Calculated properties

Compound  Space group  Functional  Result
CoAsP  P21/c, No. 14  TPSS  strong-absorption onset (α = 10 μm⁻¹) 1.017 eV; power reflection coefficient at 589 nm 51.18 %; n at 589 nm 5.442; optical extinction coefficient at a wavelength of 589 nm 1.758; n at 193 nm 1.515; optical extinction coefficient at a wavelength of 193 nm 2.648
Cr3MoC2  Fmm2, No. 42  LAK  density of states N(E) averaged over approximately EF ± 0.4 eV 0.765 states/eV per atom